First-principles data

3C-silicon carbide (space group F$\bar{4}$3m, No. 216), Zn substitutional on Si (Zn$_{\mathrm{Si}}$), 3C polytype, charge -1, spin 1/2, about C3v symmetry, nucleus: C with 3 Si at 1.82 to 1.84 Å and 1 Zn at 2.01 Å, 3.36 Å from the atom with the most spin, mean of 3 alike / DD-PBE0 on HSE06 geometries / isotropic ¹³C hyperfine coupling a 4.16 MHz / axial ¹³C hyperfine coupling b (A∥ = a + 2b) 5.14 MHz / net spin on the atom (in its Voronoi cell) 0.047 electrons
diamond (carbon), W on a lattice site (W$_{\mathrm{C}}$), charge 0, spin 1, about Td symmetry, nucleus: C with 4 C at 1.52 to 1.54 Å, 5.07 Å from the atom with the most spin, mean of 12 alike / HSE / isotropic ¹³C hyperfine coupling a 1.03 MHz / axial ¹³C hyperfine coupling b (A∥ = a + 2b) 0.13 MHz / net spin on the atom (in its Voronoi cell) 0.001 electrons